We ran hybrid DFT (HSE06) on MgP₈N₁₄ (space group Cmcm) and found that its calculated direct band gap is 5.35 eV and its bandgap calculated with spin–orbit coupling (SOC) is 5.30 eV.